Computed values

* CoNiAs in P-62m, (10-10) surface, 10.4 Å film: GGA-PBEsol near-Fermi-level density of states (DOS, window half-width ≈ 0.2 eV) 0.944 states/eV per atom
* hexagonal TaCrAlC in P6₃mc, no. 186: r²SCAN+SOC (remark: doubtful: the cells may be in different spin or electronic states, so their differences needn't come from the stated change) near-Fermi-level density of states (DOS, window half-width ≈ 0.2 eV) 0.502 states/eV per atom
* orthorhombic UCoGe(010) surface in Pnma, no. 62, 6.5 Å thick film: BEEF-vdW near-Fermi-level density of states (DOS, window half-width ≈ 0.2 eV) 1.444 states/eV per atom, spin polarization ratio near the Fermi energy 51.65 %, largest atomic spin magnetic moment 1.816 μ_B
* tetragonal ScW(101) surface in P4/nmm, no. 129, 11.8 Å thick film: r²SCAN+SOC near-Fermi-level density of states (DOS, window half-width ≈ 0.2 eV) 1.125 states/eV per atom
* tetragonal ScZrRuGa(110) surface in P4mm, no. 99, 9.2 Å thick film: r²SCAN+SOC near-Fermi-level density of states (DOS, window half-width ≈ 0.2 eV) 0.648 states/eV per atom
* MoGeSi in P4/nmm, (100) surface, 13.6 Å film: optB88-vdW near-Fermi-level density of states (DOS, window half-width ≈ 0.2 eV) 0.288 states/eV per atom
* trigonal Ti₂Rh₃Cu(101̄0) surface in P3̄m1, no. 164, 7.4 Å thick film: SOGGA near-Fermi-level density of states (DOS, window half-width ≈ 0.2 eV) 0.783 states/eV per atom
* hexagonal TiPdGe in P6₃mc, no. 186: DFT-LDA near-Fermi-level density of states (DOS, window half-width ≈ 0.2 eV) 0.393 states/eV per atom